| Compound | Space group | System | Functional | Remark | Result |
|---|---|---|---|---|---|
| m-HfO₂(1̄11) fluorinated to 18.3 F per nm² | - | reaction Hf* + 4 F* + 3 Sn(acac)2(g) → Hf vacancy + HfF(acac)3(g) + 3 SnF(acac)(g) at a top Hf atom (originally bonded to 6 F; already out on the surface, 6.3 Å from its lattice site), after surface restructuring, in a cell of 1.31 nm² | HSE06-D3(BJ)//r2SCAN+rVV10 | r2SCAN+rVV10 missed its lab check on which materials etch; the surface has many rebuilt forms, and lower ones may exist; the surface is metastable, as it has a lower form | energy of the overall reaction per atom removed 1.53 eV |
| gaseous AlFI | - | name: fluoroiodoaluminium | binary-encounter-Bethe (BEB) theory on G0W0 levels//ωB97X-D3(BJ) | not checked against measurements | σ_ion (total, electron impact, 10 eV) 0.148 Å²; σ_ion (total, electron impact, 12 eV) 0.989 Å²; σ_ion (total, electron impact, 15 eV) 2.57 Å²; σ_ion (total, electron impact, 20 eV) 4.89 Å²; σ_ion (total, electron impact, 30 eV) 7.64 Å²; σ_ion (total, electron impact, 50 eV) 9.29 Å² |
| β-Si₃N₄(0001) with 6.0 surface NH₂ and 6.0 surface NH species per square nanometre | - | reaction N-H* + Hf(OMe)4 → N-Hf(OMe)3* + MeOH (first ligand exchange), surface supercell of 1.50 nm² | HSE06-D3(BJ)//r2SCAN+rVV10 | r2SCAN+rVV10 missed its lab check on barriers; the path ends above the lowest product, and the step's own rise may be far lower | effective energy barrier including the desorption step (largest climb from any state to any later state) 1.20 eV |
| bare GaSb(110) | - | etch step HF(g) → F (on 1 Ga) + H (on 1 Sb) (HF splitting its H-F bond, starting over Ga and Sb), 1.58 nm² cell | HSE06-D3(BJ)//r2SCAN+rVV10 | its k-points omit Γ, so the gap may be too wide | calculated energy gap E_g of the thin slab with its surface states prior to the reaction 1.66 eV; E_HOMO (slab, before reaction, vs. vacuum) -5.24 eV; lowest unoccupied level of the slab relative to the vacuum level before reaction -3.57 eV; calculated HOMO–LUMO gap of the thin slab at the transition state, including surface states 1.59 eV; calculated E_g of the thin slab with adsorbed products, surface states included 1.59 eV |
| amorphous In-Ga-O with In:Ga = 1:5 | - | Ga atom (bonded to 4 O at 1.81 to 1.90 Å) (the lower in coupling of 2 such), quenched sample no. 3, free of defects | DFT-r2SCAN | such values missed their lab check; a learned potential made the glass | NQCC C_Q for Ga-71 -23.7 MHz; quadrupolar asymmetry parameter η_Q 0.70 |
| InGaZnO₄ in a low-density amorphous state at 4.75 g/cm³ | - | O atom (neighbours Ga at 1.96 Å (which has 4 O), In at 2.19 Å (5 O), In at 2.21 Å (5 O), In at 2.25 Å (5 O); 2.71 Å from the defect) at an O vacancy (charge +2; the missing O was bonded to 2 In, 1 Ga and 1 Zn; nearest metals Ga at 2.1 Å, In at 2.2 Å, In at 2.7 Å, Zn at 2.9 Å and Ga at 3.1 Å), 1 eV broadening applied, energy calibrant: measured ZnO peak | r2SCAN with half a core hole | such values missed their lab check; a learned potential made the glass; includes a lasting rearrangement of the glass | oxygen K-edge photoabsorption onset (defined by σ reaching 0.25 Mb) 531.95 eV; O K-edge absorption centroid position in the 528–548 eV window 538.65 eV; E_peak (O K-edge XAS, peak 1 of 4) 533.8 eV; energy position of oxygen K-edge XANES peak 2 of 4 536.6 eV; O K-edge photoabsorption peak location (no. 3 of 4) 539.6 eV; oxygen K-edge absorption peak energy (4th of 4 peaks) 545.4 eV |
| h-boron nitride | P6₃/mmc | defect pair of N on the B site and substitutional O on the N site, at the measured lattice, charge 0, spin 1/2, about Cs symmetry, nucleus: B with 3 N at 1.43 to 1.44 Å, 2.43 Å from the atom with the most spin, mean of 2 alike | r2SCAN on HSE06 geometries | in a test radical the isotropic part was over 25% off the all-electron value | isotropic component of the boron-11 hyperfine interaction 14.4 MHz; A_dip(¹¹B) (A∥ = A_iso + 2A_dip) 2.92 MHz |
| wurtzite aluminum nitride | P6₃mc | substitutional Pd on the Al site, charge state -3, free-carrier scattering neglected, defect concentration 1 × 10²⁰ cm⁻³, directionally averaged | r2SCAN + T-matrix and Boltzmann transport | this method missed its lab check on dopants that give free carriers; the defect's scattering is probably a little low | lattice contribution to thermal conductivity at room temperature including boundary scattering with L_b = 20 nm 24.3 W m-1 K-1; lattice contribution to thermal conductivity at room temperature including boundary scattering with L_b = 100 nm 44.7 W m-1 K-1; lattice contribution to thermal conductivity at room temperature including boundary scattering with L_b = 1000 nm 65.2 W m-1 K-1 |
| Pca2_1 ZrO₂:Sr with 3.12% Sr on the cation sublattice and 1.56% compensating plus 1.56% uncompensated V_O on the O sublattice | - | cell and ions relaxed to zero stress, single Zr₃₁SrO₆₂ SQS cell, single-domain state, 1 along the long axis, 3 along P measured from the fluorite phase | DFT-r2SCAN | not checked against measurements | piezoelectric stress constant e33 -1.48 C/m²; piezoelectric stress constant e31 -1.52 C/m²; piezoelectric stress constant e32 -1.78 C/m²; piezoelectric stress constant e15 -0.24 C/m²; piezoelectric stress constant e24 0.69 C/m² |
| hexagonal Mg (magnesium metal) | P6₃/mmc | (112̄0) face, outermost Mg atom of a stepped slab, thickness 15.9 Å, in-plane cell 5.14 Å × 10.99 Å | DFT-r2SCAN | - | shortest Mg-Mg interatomic distance 3.074 Å |
| adsorbed Al(CH₃)₂ on the Al-terminated γ-phase TiAl(110) slab with a preadsorbed I coverage of 7.3 nm⁻² | - | A = 1.37 nm² | r2SCAN+rVV10//rev-vdW-DF2 | the same calculation in rev-vdW-DF2 missed its lab check on clean surfaces; the surface itself rearranges; the layer rearranges into a lower form than its reference; an adsorbed state may be short-lived; the layer has a lower arrangement that the search missed; the search may have missed a lower arrangement of the layer; may include a further rebuilding of the surface; the slab's lower magnetic state isn't used; it binds differently on the clean surface | E_ads − E_ads(clean surface), positive if weaker 0.31 eV |
| α-cristobalite SiO₂(101) with a single-silanol surface concentration of 4.9 × 10¹⁴ cm⁻² | - | reaction O-InMe2* + glycol → O-InMe(OCH2CH2OH)* + CH4 (co-reactant's ligand exchange; following O-H* + InMe3 → O-InMe2* + CH4; the grafted In is bonded to one O and one OH of the surface), simulation cell of area 1.63 nm² | r2SCAN+rVV10 | - | TS bond length of the new In-O bond 2.35 Å; TS bond length of the new H-O bond 1.53 Å; TS bond length of the new H-C bond 1.37 Å; transition-state O-H bond length, shorter of the two bonds broken 1.00 Å; transition-state O-H bond length, longer of the two bonds broken 1.28 Å; TS bond length of the scissile In-C bond 2.37 Å |
| the gas-phase protolysis ReCl5 + HN(CH3)2 → Re(N(CH3)2)Cl4 + HCl | - | - | PBE0-D3(BJ)//ωB97X-D3(BJ) | the same calculation in ωB97M-V missed its lab check on transition metals' reaction enthalpies; strong spin-orbit coupling is left out | ΔH of reaction at 298 K -58.8 kJ mol⁻¹ |
| amorphous In-Zn-O with In:Zn = 1:2 | - | Zn atom (neighbours O at 1.94, 1.99, 2.01 and 2.41 Å; H at 1.63 Å; nearest metal In at 2.95 Å; 1.63 Å from the defect) at an O vacancy with one H 2.6 Å away (charge -1; as H on metal; the missing O was bonded to 2 In and 1 Zn; the metals nearest to the vacant site are Zn at 1.7 Å, In at 1.7 Å, In at 1.9 Å, In at 3.2 Å and Zn at 3.7 Å) | r2SCAN ΔSCF | not checked against measurements; a learned potential made the glass; metals trap two of the electrons, and in HSE06 such forms are almost never as stable as charge +1; without the cell's charged background, about 0.2 eV higher per unit of positive charge | Zn 2p core-level binding energy shift relative to the Zn average in the defect-free film 0.01 eV |
| amorphous In-Zn-O with In:Zn = 2:1 | - | O atom (bonded to 3 In and 1 Zn; 3.63 Å from the defect) at an O vacancy (charge +2; the missing O was bonded to 4 In; nearest metals In at 2.4 Å, In at 2.4 Å, In at 2.7 Å, In at 2.9 Å and Zn at 3.6 Å) | DFT-r2SCAN | not checked against measurements; a learned potential made the glass; without the cell's charged background, about 0.2 eV higher per unit of positive charge; with the core hole its sign may differ | ΔE_B(O 1s, initial state) with respect to the pristine-film O average 0.43 eV; initial-state O 1s core-level binding energy shift relative to the same atom in the defect-free structure 0.22 eV |
| NH adsorbed on Ir(100) | - | - | optB88-vdW//rev-vdW-DF2 | the same calculation in rev-vdW-DF2 missed its lab check | formation energy with NH₃(g) and H₂(g) as reference states -0.24 eV |